Calculated properties

Q: What does r2SCAN+rVV10 give for the reaction HfCp(NMe2)3 → Hf(C5H5)(NMe2)2* + NMe2* (HfCp(NMe2)3 = (cyclopentadienyl)tris(dimethylamido)hafnium) on clean TiN(100) surface (1.16 nm² cell) (remark: not checked against measurements)?
A: The energy of the adsorbed products relative to the separated reactants, with surface annealing is -2.38 eV.

Task: estimate the DFT (PBEsol) result for interstitial H in a stack of amorphous Al2O3 between TiN(001) electrodes (1.1 Å from the electrode's outer plane at interface 1, 8.6×10¹³ per cm²) (remark: one site in one model).
Answer: number of electrons transferred from the defect to the electrode (Bader) 0.34 and charge state of the H atom by Bader charge partitioning 0.37 e